Calculated properties

PBEsol gives rutile-type CoF2 a G_H of 36.50 GPa, a modulus of elasticity (Hill average) of 99.30 GPa, an elastic constant C11 of 133.3 GPa, an elastic constant C12 of 107.7 GPa, an elastic constant C13 of 99.40 GPa and an elastic constant C33 of 201.2 GPa. Experimentally, it has a shear modulus of 39.22 GPa (rutile, 298 K, Hill average from single-crystal elastic constants, resonance).

SevenNet-l3i5 (machine-learned potential) gives SmPrO3 (P2/m) a G_H of 37.38 GPa and a modulus of elasticity (Hill average) of 101.9 GPa.

PBEsol predicts that AlIn2As2Sb (P3m1) (remark: doubtful) has a G_H of 14.21 GPa, a modulus of elasticity (Hill average) of 39.16 GPa, an elastic constant C11 of 72.19 GPa, an elastic constant C12 of 55.65 GPa, an elastic constant C13 of 31.11 GPa and an elastic constant C33 of 103.2 GPa.

PET-OMat-S (machine-learned potential) predicts that V2TaC2Si (P3m1) has a G_H of 134.6 GPa, a modulus of elasticity (Hill average) of 335.2 GPa, an elastic constant C11 of 368.0 GPa, an elastic constant C12 of 122.1 GPa, an elastic constant C13 of 156.8 GPa and an elastic constant C33 of 369.3 GPa.